When Rb2SnBrClI4 (I4mm) is calculated with GGA-PBE, the formation energy from the elements is -1.13 eV/atom.

We ran PET-OMAD-S (machine-learned potential) on monoclinic ordered Hg₀.₂₅Zn₀.₇₅S (Pm) (+1% biaxial strain in the (010) plane) and found that its total energy per atom referenced to zero strain is 1.565 meV per atom and its mean in-plane stress (negative in compression) is 1.203 GPa.

When monoclinic KCrAs₂S₇ (C2) (+0.8% biaxial strain in the (001) plane) is calculated with GGA-PBE, the net spin moment is 0.27 μB per atom.

We ran GGA-PBEsol on TiNbO4 (Pca21) (-2.4% biaxial strain in the (100) plane) (remark: doubtful) and found that its density of states within about 0.4 eV of the Fermi energy is 0.517 states/eV per atom and its spin polarisation near the Fermi level is 31.28 %.

When Sn2GeSi (P-4m2) (+0.5% uniaxial strain along [110]) is calculated with GGA-PBEsol, the mean atomic volume is 27.8 Å^3/atom.

When rhombohedral Mg₂AsBr (R3̄m) (+1% biaxial strain in the (10-10) plane) is calculated with HSE06@PBE, the theoretical bandgap is 1.29 eV.

When rutile HfO2 (P42/mnm) (+1.5% biaxial strain in the (001) plane) is calculated with DFT-LDA, the total energy per atom referenced to zero strain is 6.838 meV per atom and the mean in-plane stress (negative in compression) is 5.899 GPa.

We ran SevenNet-0 (machine-learned potential) on tetragonal Be₁₂Cr (I4/mmm) and found that its formation energy from the elements is -0.08 eV/atom.

When tetragonal Ba₂TiSnO₆ (P4/mmm) (-1.5% biaxial strain in the (110) plane) is calculated with PET-OMAD-S (machine-learned potential), the total energy per atom referenced to zero strain is 6.103 meV per atom and the mean in-plane stress (negative in compression) is -5.048 GPa.

When tetragonal Ta₂W₂Mo (I4mm) (+3% biaxial strain in the (001) plane) is calculated with BLYP (remark: doubtful: the differences between the cells may be largely numerical noise or rounding), the density of states within about 0.2 eV of the Fermi energy is 0.577 states/eV per atom.

When monoclinic Sn₅Si₆ (C2/c) (at 6 GPa) is calculated with GGA-PBE, the mean atomic volume is 20.7 Å^3/atom.

When trigonal Hf₂ZrS₃Se₃ (P3m1) (-0.75% biaxial strain in the (0001) plane) is calculated with rev-vdW-DF2, the mean atomic volume is 23.2 Å^3/atom.

We ran r2SCAN meta-GGA on hexagonal Zr₂Mo₂C₃Si (P6₃mc) and found that its lattice constant a is 3.206 Å, its c is 23.15 Å, its volumetric mass density is 7.068 g cm⁻³, its mean nearest-neighbour distance is 2.262 Å, its shortest Mo–neighbor distance in the first coordination shell is 2.164 Å and its largest Mo–ligand distance in the first coordination shell is 2.231 Å.

We ran GGA-PBE on Sb2Se8I (I422) and found that its formation energy from the elements is 0.05 eV/atom.

When tetragonal lithium sulfide (P4₂/mnm) is calculated with r²SCAN+D3(BJ), the mean nearest-neighbour distance is 2.330 Å and the Li-site bond distance averaged over the first neighbor shell is 2.330 Å.

When rhombohedral ordered Ga₁.₅Al₀.₅O₃ (R32) is calculated with SevenNet-l3i5 (machine-learned potential), the formation energy from the elements is -2.11 eV/atom.